Simulation summary

We ran r2SCAN meta-GGA on L12 VIr₃ and found that its computed band gap is 0.00 eV.

We ran HSE06 hybrid DFT on rhombohedral Zn₂Fe₃CrO₈ (R3̄m, no. 166) and found that its computed band gap is 2.87 eV.

When Ti4CO5 (C2/m) is calculated with HSE06 hybrid DFT, the computed band gap is 0.00 eV.

We ran HSE06 hybrid DFT on orthorhombic FeVTe₄ (Pmn2₁, no. 31) and found that its computed band gap is 0.00 eV.

When stillwellite-type barium borophosphate is calculated with GW (G₀W₀@r2SCAN), the computed band gap is 8.92 eV.

We ran HSE06 hybrid DFT on orthorhombic Li₂MgI₂Br₂ (Cmmm, no. 65) and found that its computed band gap is 4.60 eV.

We ran HSE06 hybrid DFT on MgCo3O(PO4)3 (P-1) and found that its computed band gap is 2.34 eV.

We ran HSE06 hybrid DFT on monoclinic Pb₅SnSe₆ (C2/m, no. 12) and found that its computed band gap is 0.45 eV.

When C8H24AsGaSi2 (P-1) is calculated with HSE06 hybrid DFT, the computed band gap is 5.06 eV.

We ran HSE06 hybrid DFT on orthorhombic La₃AlTe₆ (Cmc2₁, no. 36) and found that its computed band gap is 1.77 eV.

When orthorhombic MgCoPdO₄ (Imma, no. 74) is calculated with HSE06 hybrid DFT, the computed band gap is 1.30 eV.

We ran HSE06 hybrid DFT on trigonal BiCdIrO₆ (P3̄1c, no. 163) and found that its computed band gap is 0.82 eV.